Crystal & Space group & System & observed & Functional & Remark & Result \\
\hline
alpha-LiBi & - & Pb$_\text{Bi}$ center, 1-in-16 replacement & - & DFT-r2SCAN & - & substitution energy E$_{sub}$ 0.09 eV \\
trigonal Sn$_{3}$S$_{2}$Se$_{4}$ & P3m1, no. 156 & Sb$_\text{Se}$ center (site 4 of 4), 1-in-16 replacement & - & PBE+D3 & doubtful: it includes the strain energy of another functional's geometry & substitution energy E$_{sub}$ 1.43 eV \\
tetragonal ZrTaO$_{4}$ & I4$_{1}$md, no. 109 & - & - & DFT-PBEsol & - & D$_{calc}$ 7.596 g/cm3; average distance from each atom to its closest neighbor 2.028 Å; cell parameter a 6.866 Å; unit-cell edge length c 6.235 Å; Ta–neighbour distance averaged over the 6 closest atoms 2.023 Å \\
monoclinic SnPtS$_{4}$ & P2/m, no. 10 & free-standing 2D crystal, N = 2 layers & - & HSE06@PBE & - & theoretical E$_{gap}$ 2.03 eV \\
orthorhombic WMoIrCoCu$_{4}$ & Amm2, no. 38 & - & - & MS2 & doubtful: it includes the strain energy of another functional's geometry & E$_{f}$ 0.22 eV/atom \\
Cu2InAlO4 & C2/m & - & - & WC & doubtful & harmonic average of the effective mass of holes over crystal directions 3.402 m_0 \\
tetragonal HfS$_{2}$ & I$\bar{4}$2d, no. 122 & Al$_\text{Hf}$ center, 25% Al substitution & undoped HfS2 (C6): band gap 1.96 eV (indirect) & DFT-r2SCAN & - & theoretical width of the largest electronic gap close to E$_{F}$ 1.750 eV; theoretical energy of the lowest unoccupied state relative to the highest occupied state 0.942 eV \\
tetragonal ordered Hf$_{0.75}$Zr$_{0.25}$O$_{2}$ & P$\bar{4}$2m, no. 111 & neutral Va$_\text{Hf}$ center (site 2 of 2), supercell of 24 atoms & - & DFT-PBE & - & M$_{tot}$ per cell 4 μ_B; maximum local spin moment 0.801 μ_B \\